Computed values

1. MgZn4O5 (R3m): PBEsol elastic-constant Debye temperature TD 414.6 K
2. AuCuBa₂ (R3m, #160): PBEsol elastic-constant Debye temperature TD 116.5 K
3. SrNa₂Br₄ (C2/m, #12): PBEsol elastic-constant Debye temperature TD 135.6 K
4. In₃Ti (I4/mmm, #139): PBEsol elastic-constant Debye temperature TD 295.4 K
5. Y3Sc2In2N7 (R-3m): PBEsol elastic-constant Debye temperature TD 583.9 K
6. Hf2ZnN (R-3m): PBEsol elastic-constant Debye temperature TD 366.0 K
7. ordered Mg₀.₅Hg₀.₅S (Pmc2₁, #26): PET-OMat-S+D3(BJ) (machine-learned potential) elastic-constant Debye temperature TD 203.7 K
8. NiScMg (I4mm, #107): PBEsol elastic-constant Debye temperature TD 379.8 K
9. CdPb₃Se₃Te (R3m, #160): PBEsol elastic-constant Debye temperature TD 181.0 K
10. rutile SnO2 (P42/mnm): PBEsol elastic-constant Debye temperature TD 516.4 K; vs expt.: Debye temperature 570 K
11. LuMgNO (P4/mmm, #123): r²SCAN elastic-constant Debye temperature TD 589.6 K
12. ZrYN₂ (R3̄m, #166): PBEsol elastic-constant Debye temperature TD 681.1 K
13. ordered TaSi₀.₇₅Ge₀.₂₅ (C2/m, #12): PBEsol elastic-constant Debye temperature TD 323.4 K
14. RbKCa2As2 (P4mm): PBEsol elastic-constant Debye temperature TD 197.5 K
15. CuNaBa₄O₆ (C2/m, #12): HSE06 elastic-constant Debye temperature TD 314.1 K
16. HfLiCsF₆ (P312, #149): PBEsol elastic-constant Debye temperature TD 193.8 K